Calculated properties

- Hg4Se2STe (space group Pm): DFT-r2SCAN average distance from Hg to its 4 nearest neighbors 2.698 Å
- ZnHg3Se2STe (space group Pm): DFT-r2SCAN average distance from Hg to its 4 nearest neighbors 2.690 Å, average distance from Zn to its 4 nearest neighbors 2.506 Å